Calculations on SnPd5 [#155] with mBEEF (remark: doubtful: it includes the strain energy of another functional's geometry) yield a formation energy per atom of -0.37 eV/atom. Calculations on CoCu2In [P4/mmm] with DFT (PBEsol) yield a formation energy per atom of 0.09 eV/atom. Calculations on RuBaP [#129] with DFT (r2SCAN) yield a formation energy per atom of -0.99 eV/atom. With PET-OMat-S (machine-learned potential), we obtain for VTi2Si3 [#38] a formation energy per atom of -0.49 eV/atom.